Simulation summary

Within PBEsol, MgCdTe2 in R3m is found to have a calculated density of 4.814 g/cm3, a mean NN distance of 2.794 angstrom, a cell length a of 4.578 angstrom, a unit cell dimension c of 22.34 angstrom and a mean distance between the cadmium site and the 4 closest atoms of 2.812 angstrom.

Within PBE, palladium nickel silicide (PdNi₃Si₄) in Pm, monoclinic is found to have a calculated density of 6.324 g/cm3, a mean NN distance of 2.321 angstrom, a cell length a of 5.311 angstrom, a lattice parameter b of 3.374 angstrom, a unit cell dimension c of 5.785 angstrom and a conventional unit cell angle β of 90.26 °.

Within PBEsol, PdAu₃ intermetallic in P6̄m2, hexagonal is found to have a calculated density of 17.66 g/cm3, a mean NN distance of 2.823 angstrom, a cell length a of 2.824 angstrom and a unit cell dimension c of 9.494 angstrom.

AlBP₂ in P3̄m1, trigonal was studied in PBE+D3(BJ), where its calculated density equals 2.910 g/cm3, its mean NN distance equals 2.109 angstrom, its cell length a equals 3.249 angstrom, its unit cell dimension c equals 12.45 angstrom and its mean distance between the phosphorus site and the 3 closest atoms equals 2.184 angstrom.

Within r2SCAN, lutetium manganese silicide (LuMn₂Si₂) in I4/mmm, tetragonal is found to have a calculated density of 7.431 g/cm3, a mean NN distance of 2.489 angstrom, a cell length a of 3.828 angstrom, a unit cell dimension c of 10.40 angstrom and a mean distance between the manganese site and the 4 closest atoms of 2.371 angstrom.

Sn3P4 in P63/m was studied in PBEsol, where its calculated density equals 3.959 g/cm3, its mean NN distance equals 2.515 angstrom, its cell length a equals 10.70 angstrom, its unit cell dimension c equals 4.065 angstrom and its mean distance between the phosphorus site and the 3 closest atoms equals 2.533 angstrom.

Within PBE, ordered V₃Sn₀.₅Ge₀.₅ in Pm3̄, cubic ((001) in-plane biaxial strain of -1.5%) is found to have a calculated density of 7.264 g/cm3, a mean NN distance of 2.404 angstrom, a shortest V–neighbor distance in the first coordination shell of 2.228 angstrom, a d_max from V to its first coordination shell of 3.022 angstrom and a perpendicular strain ε_⊥ along the (001) normal of 1.560 %.

LiInPI in R3m, rhombohedral was studied in PBEsol, where its calculated density equals 4.763 g/cm3, its mean NN distance equals 2.699 angstrom, its cell length a equals 4.058 angstrom, its unit cell dimension c equals 20.51 angstrom and its mean distance between the lithium site and the 6 closest atoms equals 2.894 angstrom.

Within PBE, iridium manganese nitride (Ir₃MnN) in Pm3̄m, cubic (remark: not the ground state) is found to have a calculated density of 15.79 g/cm3, a mean NN distance of 2.208 angstrom, a cell length a of 4.079 angstrom and a mean distance between the manganese site and the 12 closest atoms of 2.884 angstrom.

Ca₂InSbO₆ in P4/mmm, tetragonal was studied in PBEsol, where its calculated density equals 5.165 g/cm3, its mean NN distance equals 2.120 angstrom, its cell length a equals 4.035 angstrom, its unit cell dimension c equals 8.150 angstrom and its mean distance between the calcium site and the 12 closest atoms equals 2.876 angstrom.

Within PBE+D3(BJ), hafnium platinum sulfide (HfPtS₄) in P2/m, monoclinic is found to have a calculated density of 7.011 g/cm3, a mean NN distance of 2.446 angstrom, a cell length a of 5.623 angstrom, a lattice parameter b of 3.595 angstrom, a unit cell dimension c of 5.884 angstrom and a conventional unit cell angle β of 92.21 °.

Within PBE, ordered Pt₂Ge₀.₅Si₀.₅ in P6̄m2, hexagonal is found to have a calculated density of 15.65 g/cm3, a mean NN distance of 2.549 angstrom, a cell length a of 4.161 angstrom, a unit cell dimension c of 6.236 angstrom and a Pt-site bond distance averaged over the first neighbor shell of 2.849 angstrom.

tantalum hydride (TaH₂) in Fm3̄m, cubic was studied in PBEsol, where its calculated density equals 13.40 g/cm3, its mean NN distance equals 1.945 angstrom, its cell length a equals 4.493 angstrom and its mean distance between the tantalum site and the 8 closest atoms equals 1.945 angstrom.

Within PBEsol, TiNiSi in P-62m is found to have a calculated density of 5.792 g/cm3, a mean NN distance of 2.375 angstrom, a cell length a of 6.104 angstrom, a unit cell dimension c of 3.589 angstrom and a mean distance between the silicon site and the 4 closest atoms of 2.344 angstrom.

CSi15 in Amm2 was studied in PBEsol, where its calculated density equals 2.413 g/cm3, its mean NN distance equals 2.245 angstrom, its cell length a equals 3.752 angstrom, its lattice parameter b equals 7.528 angstrom, its unit cell dimension c equals 21.12 angstrom and its mean distance between the carbon site and the 4 closest atoms equals 2.039 angstrom.

Within PBE, Mg₆InSn intermetallic in P4/mmm, tetragonal is found to have a calculated density of 3.469 g/cm3, a mean NN distance of 3.172 angstrom, a cell length a of 4.498 angstrom, a unit cell dimension c of 8.974 angstrom and a mean distance between the indium site and the 12 closest atoms of 3.173 angstrom.

VMoGeSi₃ in Amm2, orthorhombic was studied in r2SCAN, where its calculated density equals 6.252 g/cm3, its mean NN distance equals 2.576 angstrom, its cell length a equals 4.524 angstrom, its lattice parameter b equals 4.530 angstrom, its unit cell dimension c equals 7.875 angstrom and its mean distance between the vanadium site and the 10 closest atoms equals 2.609 angstrom.

MnCo₃ intermetallic in P6̄m2, hexagonal was studied in PBEsol (remark: doubtful), where its calculated density equals 9.509 g/cm3, its mean NN distance equals 2.400 angstrom, its cell length a equals 2.446 angstrom, its unit cell dimension c equals 7.810 angstrom and its mean distance between the cobalt site and the 12 closest atoms equals 2.431 angstrom.

Within PBEsol, La₂F₃Br₃ in P6̄, hexagonal is found to have a calculated density of 5.605 g/cm3, a mean NN distance of 2.697 angstrom, a cell length a of 7.015 angstrom, a unit cell dimension c of 3.994 angstrom and a mean distance between the fluorine site and the 3 closest atoms of 2.546 angstrom.

InScO3 in R3c was studied in PBE, where its calculated density equals 5.464 g/cm3, its mean NN distance equals 2.095 angstrom, its cell length a equals 5.467 angstrom, its unit cell dimension c equals 14.64 angstrom and its mean distance between the scandium site and the 6 closest atoms equals 2.152 angstrom.

In experiments on CsMnF3 (Pm-3m), a = 4.328 Å (cubic perovskite (CsMnF3 II), high-pressure phase quenched to ambient conditions). cubic CsMnF₃ in Pm3̄m, cubic was studied in PBEsol, where its calculated density equals 5.166 g/cm3, its mean NN distance equals 2.320 angstrom, its cell length a equals 4.285 angstrom and its mean distance between the cesium site and the 12 closest atoms equals 3.030 angstrom.

Cd2Zn2S3Se in P3m1 was studied in PBE, where its calculated density equals 4.619 g/cm3, its mean NN distance equals 2.446 angstrom, its cell length a equals 4.046 angstrom, its unit cell dimension c equals 13.46 angstrom and its mean distance between the cadmium site and the 4 closest atoms equals 2.564 angstrom.

Within PBE, ordered Sn₀.₂₅Ge₀.₇₅S in Cmmm, orthorhombic is found to have a calculated density of 4.555 g/cm3, a mean NN distance of 2.732 angstrom, a cell length a of 7.845 angstrom, a lattice parameter b of 11.06 angstrom, a unit cell dimension c of 3.905 angstrom and a mean distance between the sulfur site and the 6 closest atoms of 2.768 angstrom.

Within PBE+D3(BJ), ZrTiSe4 in P-3m1 is found to have a calculated density of 5.636 g/cm3, a mean NN distance of 2.617 angstrom, a cell length a of 3.614 angstrom, a unit cell dimension c of 23.70 angstrom and a mean distance between the titanium site and the 6 closest atoms of 2.570 angstrom.

BiLaO3 in R3c was studied in PBEsol, where its calculated density equals 7.904 g/cm3, its mean NN distance equals 2.288 angstrom, its cell length a equals 6.234 angstrom, its unit cell dimension c equals 14.82 angstrom and its mean distance between the lanthanum site and the 6 closest atoms equals 2.427 angstrom.

palladium germanide (PdGe) in Pmma, orthorhombic was studied in PBE, where its calculated density equals 8.159 g/cm3, its mean NN distance equals 2.555 angstrom, its cell length a equals 2.924 angstrom, its lattice parameter b equals 3.609 angstrom, its unit cell dimension c equals 6.906 angstrom and its mean distance between the palladium site and the 6 closest atoms equals 2.646 angstrom.

Measurements on Se (gray, P3121) find a density of 4.809 g/cm³ (298 K). Se in Pm3̄m, cubic was studied in PBE+D3(BJ), where its calculated density equals 6.046 g/cm3, its mean NN distance equals 2.789 angstrom, its cell length a equals 2.789 angstrom and its minimum distance from Se to any other atom equals 2.789 angstrom.

Within PBEsol, Mg₄As₂S in P6̄m2, hexagonal (P6̄m2 ordering, 50% unlike pairs) is found to have a calculated density of 2.477 g/cm3, a mean NN distance of 2.495 angstrom, a cell length a of 4.397 angstrom and a unit cell dimension c of 22.35 angstrom.

TaW2B6 in P6/mmm was studied in PBEsol, where its calculated density equals 12.83 g/cm3, its mean NN distance equals 1.969 angstrom, its cell length a equals 3.055 angstrom, its unit cell dimension c equals 9.824 angstrom and its mean distance between the tungsten site and the 12 closest atoms equals 2.406 angstrom.

MnPtAgAl intermetallic in F4̄3m, cubic was studied in PBEsol, where its calculated density equals 10.76 g/cm3, its mean NN distance equals 2.682 angstrom, its cell length a equals 6.194 angstrom and its mean distance between the aluminum site and the 8 closest atoms equals 2.682 angstrom.

Within LDA, ordered CdS₀.₅Se₀.₅ in P3m1, trigonal is found to have a calculated density of 5.435 g/cm3, a mean NN distance of 2.537 angstrom, a cell length a of 4.170 angstrom, a unit cell dimension c of 13.63 angstrom and a mean distance between the cadmium site and the 4 closest atoms of 2.555 angstrom.

cadmium tin sulfide (CdSn₅S₆) in Cmm2, orthorhombic was studied in rVV10, where its calculated density equals 4.739 g/cm3, its mean NN distance equals 2.694 angstrom, its cell length a equals 7.193 angstrom, its lattice parameter b equals 21.54 angstrom, its unit cell dimension c equals 4.063 angstrom and its mean distance between the sulfur site and the 4 closest atoms equals 2.801 angstrom.